Simulation summary

α-cristobalite SiO2(101) surface with 4.9 NH2 groups per nm², etch step (*O)3SiF + HF(g) + NH3(g) → (*O)2SiF2 + *OH + NH3(g) (HF breaking the Si-O back bond, with NH3 as the proton's relay), lateral cell size: 1.63 nm² by r²SCAN+rVV10 (remark: not checked against measurements; a better way to the gas may need less; the surface is metastable, as it has a lower form) -> energy required to desorb the volatile reaction product 0.45 eV